Task: estimate the r²SCAN result for Sc2HfPd in P4/mmm, no. 123.
Answer: elastic constant (C11) 162 GPa, elastic constant (C12) 63.9 GPa, elastic constant (C13) 72.2 GPa, elastic constant (C33) 108 GPa, elastic constant (C44) 48.2 GPa and elastic constant (C66) 34.3 GPa

Q: What does r²SCAN give for BaCuP in P6_3/mmc, no. 194?
A: The elastic constant (C11) is 122 GPa, the elastic constant (C12) is 29.5 GPa, the elastic constant (C13) is 40.2 GPa, the elastic constant (C33) is 108 GPa and the elastic constant (C44) is 38.6 GPa.